HSE06 + spin-orbit coupling run on Pt5TlAs [P4/mmm], conduction electrons finished: max. power factor/τ (T = 300 K) = 0.32 ×10¹⁰ W/(m K² s), max. power factor/τ (T = 600 K) = 2.3 ×10¹⁰ W/(m K² s), max. power factor/τ (T = 900 K) = 6.1 ×10¹⁰ W/(m K² s)
r2SCAN + spin-orbit coupling run on Cd2SeS [I-42d], holes finished: maximum PF/τ at room temperature with a Seebeck coefficient of at least 100 μV/K in magnitude = 8.7 ×10¹⁰ W/(m K² s)
r2SCAN + spin-orbit coupling run on AgInHfS4 [Imma], hole carriers (remark: The undoped crystal's own electrons and holes change the coefficient by 10 μV/K or more up to 10¹⁸ per cm³ at 900 K, and the second set's often at heavier doping and lower temperature too. Those values hang on the gap, and on giving electrons and holes the same relaxation time. r2SCAN usually makes a gap too narrow. HSE06 gives these bands a gap of 1.55 eV) finished: max. power factor/τ (T = 300 K) = 23 ×10¹⁰ W/(m K² s), max. power factor/τ (T = 600 K) = 44 ×10¹⁰ W/(m K² s), max. power factor/τ (T = 900 K) = 56 ×10¹⁰ W/(m K² s)
r2SCAN + spin-orbit coupling run on chalcopyrite CdSiAs2 [I-42d], holes finished: max. power factor/τ (T = 300 K) = 13 ×10¹⁰ W/(m K² s), max. power factor/τ (T = 600 K) = 37 ×10¹⁰ W/(m K² s), max. power factor/τ (T = 900 K) = 57 ×10¹⁰ W/(m K² s)
r2SCAN + spin-orbit coupling run on HgC12N6H8Br2 [P-1], hole carriers (remark: The undoped crystal's own electrons and holes change the coefficient by 10 μV/K or more up to 10¹⁸ per cm³ at 900 K, and the second set's often at heavier doping and lower temperature too. Those values hang on the gap, and on giving electrons and holes the same relaxation time. r2SCAN usually makes a gap too narrow. HSE06 gives these bands a gap of 2.51 eV) finished: max. power factor/τ (T = 300 K) = 11 ×10¹⁰ W/(m K² s), max. power factor/τ (T = 600 K) = 17 ×10¹⁰ W/(m K² s), max. power factor/τ (T = 900 K) = 18 ×10¹⁰ W/(m K² s)
HSE06 + spin-orbit coupling run on ordered Hg0.5Cd0.5Te [P-4m2], hole carriers finished: max. power factor/τ (T = 300 K) = 5.1 ×10¹⁰ W/(m K² s), max. power factor/τ (T = 600 K) = 14 ×10¹⁰ W/(m K² s), max. power factor/τ (T = 900 K) = 28 ×10¹⁰ W/(m K² s)
HSE06 + spin-orbit coupling run on Ca3Te2Se [Immm], hole carriers finished: max. power factor/τ (T = 300 K) = 3.6 ×10¹⁰ W/(m K² s), max. power factor/τ (T = 600 K) = 12 ×10¹⁰ W/(m K² s), max. power factor/τ (T = 900 K) = 22 ×10¹⁰ W/(m K² s)
HSE06 + spin-orbit coupling run on In2Se3 (indium sesquiselenide) [Cc], hole carriers finished: max. power factor/τ (T = 300 K) = 6.1 ×10¹⁰ W/(m K² s), max. power factor/τ (T = 600 K) = 17 ×10¹⁰ W/(m K² s), max. power factor/τ (T = 900 K) = 26 ×10¹⁰ W/(m K² s)